BiGe$_4$Te$_5$ (space group #71)
functional: r²SCAN+rVV10
resistivity–mean free path product along the worst axis: 25.3 ×10⁻¹⁶ Ω m²

La7Ir5 (space group C2/m)
functional: DFT (r2SCAN)
Fermi-level density of states g(E$_F$) in the presence of SOC: 0.60 per eV per atom
atomisation energy per atom including spin-orbit effects: 5.61 eV/atom

La$_6$Ag$_3$N$_2$ (space group #139)
functional: DFT (r2SCAN)
electron occupation of the 2p subshell per nitrogen atom: 3.8
occupied N 2p band center relative to the Fermi level: -3.16 eV

Mn3Si3O10 (space group C2/c)
functional: r²SCAN+U
mean net atomic charge of Mn from Bader analysis: 1.78 e
mean net atomic charge of Si from Bader analysis: 3.32 e
mean net atomic charge of O from Bader analysis: -1.53 e

Bi$_2$CuMnO$_6$ (space group #5)
functional: r²SCAN+U
elastic stiffness constant C$_{44}$: 48.9 GPa
elastic stiffness constant C$_{55}$: 20.0 GPa
elastic stiffness constant C$_{66}$: 47.4 GPa
elastic stiffness constant C$_{15}$: -19.4 GPa
elastic stiffness constant C$_{25}$: -2.7 GPa
elastic stiffness constant C$_{35}$: -33.1 GPa

BaPaMoO$_6$ (space group #163)
functional: r²SCAN shifted to the HSE06 gap
n(E ⊥ c) at 589 nm: 2.05
refractive index along the c axis at 589 nm: 1.69

Rb2PbHgO4 (space group C2)
functional: DFT (r2SCAN)
electron occupation of the 4p subshell per rubidium atom: 6.0
mean energy of the filled rubidium 4p states measured from the valence band edge: -9.50 eV
electron occupation of the 6s subshell per lead atom: 1.0
mean energy of the filled lead 6s states measured from the valence band edge: -6.60 eV
electron occupation of the 6p subshell per lead atom: 1.0
mean energy of the filled lead 6p states measured from the valence band edge: -2.57 eV

RbSH (rubidium hydrogen sulfide) (space group #160)
functional: r²SCAN+rVV10
CBM effective mass: 0.39 m_0

RbZnPO4 (space group P21)
functional: DFT (r2SCAN)
mean net atomic charge of Rb from Bader analysis: 0.89 e
mean net atomic charge of Zn from Bader analysis: 1.39 e
mean net atomic charge of P from Bader analysis: 3.87 e
mean net atomic charge of O from Bader analysis: -1.54 e

Y$_2$Pd$_2$Sn (space group #127)
functional: DFT (r2SCAN)
V$_{zz}$(Sn): 8.90 ×10²¹ V/m²
η of the EFG at Sn: 0.00

C$_6$H$_{14}$Cl$_6$N$_2$Pt (space group #166)
functional: r²SCAN+rVV10
NN N–H separation: 1.03 Å
NN H–C separation: 1.09 Å
NN Pt–Cl separation: 2.33 Å

TiAgAu$_2$ (space group #123)
functional: DFT (r2SCAN)
mean Ti Bader volume: 10.4 Å^3
mean Ag Bader volume: 16.5 Å^3
mean Au Bader volume: 21.0 Å^3

YPdGa$_2$ (space group #63)
functional: DFT (r2SCAN)
compression modulus: 107 GPa

Mo$_3$PtCuN (space group #198)
functional: DFT (r2SCAN)
bare Drude plasma energy: 1.55 eV
opaque-surface solar absorptance α$_{sol}$: 36 %
daylight transmission at 10 nm thickness: 11 %
absorptive part ε$_2$ of the interband dielectric function averaged from 800 to 2500 nm: 54

Rb3Na2I3Cl2 (space group I4/mmm)
functional: r²SCAN+rVV10
splitting of the top two valence bands: 0.00 eV

AgSnSe2 (space group R-3m)
functional: DFT (r2SCAN)
occupied Se 4p band center relative to the Fermi level: -3.36 eV